harmonic transition-state theory on RPBE//rev-vdW-DF2 run on RuO3* → RuO2* + O* on Ru(0001) already carrying 7.9 × 10¹⁴ CO/cm², 1.02 nm² cell (remark: any barrier to entering the layer is left out) finished: common logarithm of the reaction probability per surface collision from the gas phase at 300 °C, layer blocking not included = 0.0
harmonic transition-state theory on rev-vdW-DF2 run on HCOOH* dissociation to HCOO* + H* on F/Ir(111) with 11.6 F atoms/nm², 1.03 nm² cell (remark: this method missed its lab check on clean surfaces' barriers; the barrier may be too high, as the path starts above the reactants' lowest state; any barrier to entering the layer is left out) finished: common logarithm of the reaction probability per surface collision from the gas phase at 300 °C, layer blocking not included = 0.0